Calculated properties

* SrBeSbH (P3m1, no. 156): PBEsol (remark: without LO-TO splitting) top optical phonon 1464 cm⁻¹
* AuIn$_{3}$ (Pmmn, no. 59): PBEsol (remark: without LO-TO splitting) top optical phonon 179 cm⁻¹
* NiAs-type NiPo: PBEsol (remark: without LO-TO splitting) top optical phonon 192 cm⁻¹
* Sr$_{3}$SSe$_{2}$ (Immm, no. 71): WC (remark: without LO-TO splitting) top optical phonon 203 cm⁻¹
* YPtSn (P$\bar{6}$2m, no. 189): PET-OMat-S (machine-learned potential) (remark: without LO-TO splitting) top optical phonon 182 cm⁻¹
* Sc2BiO2 (I4/mmm): PBEsol (remark: without LO-TO splitting) top optical phonon 586 cm⁻¹
* Ta$_{4}$VMo (P4/mmm, no. 123): PBEsol (remark: without LO-TO splitting) top optical phonon 226 cm⁻¹
* Li$_{2}$MgZnN$_{2}$ (R3m, no. 160): PET-OMat-S (machine-learned potential) (remark: without LO-TO splitting) top optical phonon 535 cm⁻¹